First-principles data

At the r2SCAN+rVV10 with HSE06 band edges level, an oxygen atom occupying a phosphorus lattice site (O(P)) in CuIn3P2Te2 (space group P-4m2, #115) (in the growth limit that most favours this defect) (remark: further charges may be stable) shows a formation energy with Fermi level at valence band top (charge 0) of 2.63 eV and a formation energy with Fermi level at valence band top (charge -1) of 2.86 eV.